First-principles data

AsLa4PSb2 (Cmmm) by HSE06 hybrid DFT (remark: doubtful: it includes the strain energy of another functional's geometry) → formation energy referenced to the Cmmm phases of La4PAs3 and La4PSb3 45.74 meV/atom